1. bare Pd(111), surface Pd atom (bonded to 9 Pd, and to As of the adsorbate; level with the adsorbate-free surface's top heavy atom; one of 2 alike) beside reacted AsH3 (split into As (on Pd) and 3 × H (on Pd)), coverage 0.95 per nm²: r2SCAN ΔSCF on r2SCAN+rVV10 geometries (remark: its lab check passed, but had no case like this; other products may be lower) EB(Pd 3d5/2) (EF = 0, calibrated to one experimental line) 335.83 eV, Pd 3d5/2 binding energy shift relative to the substrate peak 0.74 eV, ΔBE_initial(Pd 3d5/2) vs. substrate peak 0.34 eV, relaxation contribution to the Pd 3d5/2 chemical shift with respect to the substrate peak 0.40 eV